{"compound": "clean GaN(0001)-2×2 with Ga adatoms, strained by −3.0% in its plane", "system": "neutral Al atom on Ga's site, 0.99 nm² cell", "method": "r2SCAN+rVV10", "remark": "this method missed its lab check", "segregation energy from the fifth atomic layer to an adatom's place (negative if favourable) [eV]": 2.34, "segregation energy from the fifth atomic layer to the top atomic layer (a site that bears an adatom) (negative if favourable) [eV]": 0.64, "segregation energy from the fifth atomic layer to the top atomic layer (a threefold site) (negative if favourable) [eV]": 0.35, "energy change on moving the solute from the fifth to the third atomic layer (negative if favourable) [eV]": -0.08}
{"compound": "clean AlN(0001)-(2×2) surface with Al adatoms", "system": "neutral In atom on Al's site, computational cell spanning 1.00 nm^2", "method": "r2SCAN+rVV10", "remark": "this method missed its lab check", "segregation energy from the fifth atomic layer to an adatom's place (negative if favourable) [eV]": -3.86, "segregation energy from the fifth atomic layer to the top atomic layer (a site that bears an adatom) (negative if favourable) [eV]": -1.92, "segregation energy from the fifth atomic layer to the top atomic layer (a threefold site) (negative if favourable) [eV]": -1.91, "segregation energy from the fifth atomic layer to the third atomic layer (negative if favourable) [eV]": -0.07}
{"compound": "clean InN(0001)-(2×2) with In adatoms", "system": "neutral Ga atom on In's site, 1.30 nm² simulation cell", "method": "rev-vdW-DF2//r2SCAN+rVV10", "remark": "r2SCAN+rVV10 missed its lab check; its electronic state is in doubt", "segregation energy from the fifth atomic layer to an adatom's place (negative if favourable) [eV]": 0.99, "segregation energy from the fifth atomic layer to the top atomic layer (a threefold site) (negative if favourable) [eV]": 0.02, "energy change on moving the solute from the fifth to the third atomic layer (negative if favourable) [eV]": 0.02}